Computed values

DFT (PBEsol) predicts that Cu3Ga2Sc (10-10) (P63/mmc, no. 194) (7.2-Å-thick slab) has a γ_surf of 1.6 J m-2. r2SCAN meta-GGA gives CaIr2Si2Sr (P4mm, no. 99) a mean density of states in a window of roughly ±0.4 eV centred on EF of 0.442 states/eV per atom.